When the (10-11) surface of MgZr2 [C2/m] (10.9 Å film) is calculated with DFT-PBEsol, the specific surface energy is 1.41 J m⁻².

We ran PET-OMAD-S (machine-learned potential) on a (110)-oriented surface of CaMgYZn [P4mm] (slab thickness = 10.1 Å) and found that its specific surface energy is 0.75 J m⁻².

We ran vdW-DF2 on a (11-20)-oriented surface of MoGeO2 [R-3m] (slab thickness = 5.6 Å) (remark: doubtful: it includes the strain energy of another functional's geometry) and found that its specific surface energy is 0.72 J m⁻².

We ran r2SCAN+rVV10 on a (110)-oriented surface of W6Ag [C2/m] (slab thickness = 8.1 Å) (remark: doubtful: it includes the strain energy of another functional's geometry) and found that its specific surface energy is 3.75 J m⁻².

We ran rMS-RPBEl on a (11-20)-oriented surface of In2Se [P-3m1] (slab thickness = 8.1 Å) (remark: doubtful: it includes the strain energy of another functional's geometry) and found that its specific surface energy is 0.15 J m⁻².

We ran r2SCAN+D3(BJ)-ATM on a (101)-oriented surface of La2Zr2O5Te2 [I4/mmm] (slab thickness = 8.1 Å) and found that its specific surface energy is 0.86 J m⁻².

When a (001)-oriented surface of Zr5Te4 [I4/m] (slab thickness = 3.8 Å) is calculated with DFT-HSE06 (remark: doubtful: it includes the strain energy of another functional's geometry), the specific surface energy is 1.10 J m⁻².

We ran DFT-r2SCAN on a (11-20)-oriented surface of Na2Ta2SeS3 [P3m1] (slab thickness = 5.1 Å) (remark: doubtful: it includes the strain energy of another functional's geometry) and found that its specific surface energy is 1.06 J m⁻².

When a (10-11)-oriented surface of Ir2PdSn4 [R-3m] (slab thickness = 7.2 Å) is calculated with SevenNet-l3i5 (machine-learned potential), the specific surface energy is 0.62 J m⁻².

When a (100)-oriented surface of Ba2CoB2O6 [C2/m] (slab thickness = 4.2 Å) is calculated with MACE-MPA-0 (machine-learned potential) (remark: not the ground state), the specific surface energy is 0.69 J m⁻².

We ran DFT-PBEsol on a (10-10)-oriented surface of ZrPtSi [P63mc] (slab thickness = 14.6 Å) and found that its specific surface energy is 2.34 J m⁻².

When a (10-10)-oriented surface of Zr3Ir2RhAl3 [P-62m] (slab thickness = 6.1 Å) is calculated with DFT-r2SCAN, the specific surface energy is 2.18 J m⁻².

We ran MACE-MPA-0 (machine-learned potential) on a (110)-oriented surface of Ta5Ru [C2/m] (slab thickness = 9.2 Å) and found that its specific surface energy is 2.80 J m⁻².

When the (110) surface of PdAgZn2 [P4/mmm] (6.0 Å film) is calculated with DFT-HSE06 (remark: doubtful: it includes the strain energy of another functional's geometry), the specific surface energy is 1.08 J m⁻².

When the (110) surface of InCu3O2 [Cmce] (11.4 Å film) is calculated with HISS (remark: doubtful: it includes the strain energy of another functional's geometry), the specific surface energy is 0.56 J m⁻².

We ran DFT-r2SCAN on a (101)-oriented surface of Sr3Ti2O6 [I4/mmm] (slab thickness = 11.5 Å) and found that its specific surface energy is 1.02 J m⁻².